Crystal  System  Functional  Remark  Al 2p3/2 binding energy (referenced to the vacuum level of the adsorbate-free surface, calibrated to one measured line) [eV]
bare α-Al2O3(0001)  surface Al atom (bonded to 3 O, and to Cl of the adsorbate; 0.5 Å above the adsorbate-free surface's top heavy atom) beside reacted SiH3Cl (split into SiH3 (on O) and Cl (on Al)), coverage 0.73 per nm²  PBEsol ΔSCF on r2SCAN+rVV10 geometries  its lab check passed, but had no case like this; its calibration, in a metal, may not carry over; other products may be lower  77.74